biaxially strained H-covered Si(001)-(2×1), ε = +3.0%, reaction PH3(g) + H* → PH2* + H2(g) (exchange with a surface group; the two bonds swap partners) at a surface Si atom, surface supercell of 2.51 nm²
functional: ωB97M-V//r2SCAN+rVV10 with a CCSD(T) cluster correction
remark: not checked against measurements
activation barrier from the adsorbed state: 2.60 eV
transition state energy with respect to the isolated reactants: 2.29 eV
reverse barrier from the adsorbed products: 2.56 eV
ΔE‡_overall, largest rise from any state to a subsequent one, desorption step included: 2.60 eV

non-crystalline SiO2 carrying 4.1 Si-CH3 moieties per nm², etch step (*O)3Si(CH3) + HF(g) + HF(g) → (*O)3SiF + CH4(g) + HF(g) (HF replacing CH3, with a second HF as the proton's relay), Si center with bond distances of 1.61, 1.64 and 1.66 Å to O and 1.84 Å to C before reaction, 1.84 Å bond cleaved, 1.45 nm² simulation cell
functional: rev-vdW-DF2//r2SCAN+rVV10
remark: r2SCAN+rVV10 missed its lab check on barriers; a higher saddle may lie on the way; may include the release of crowding strain; one patch of a glass that a learned potential made; one site of one small amorphous model
energy barrier from the adsorbed reactants to the transition state: 2.33 eV
barrier height relative to the separated reactants: 1.42 eV
reverse barrier from the adsorbed products: 3.45 eV